First-principles data

crystal  space group  system  functional  remark  result
CuAlNBr  R3m, No. 160  -  MACE-MPA-0 (machine-learned potential)  doubtful: it includes the strain energy of another functional's geometry  energy of formation -0.03 eV per atom
TiSSe  R3m, No. 160  -  LDA  -  energy of formation -1.23 eV per atom
ordered PbHf0.5Ti0.5O3  P4/mmm, No. 123  at 6 GPa  mBJ  -  hole mass (harmonic mean over directions) 0.518 m_e
ordered Sc0.5Al0.5N  P3m1, No. 156  lattice fixed to that of InAlN2  GGA-PBE  -  theoretical smallest direct gap 2.940 eV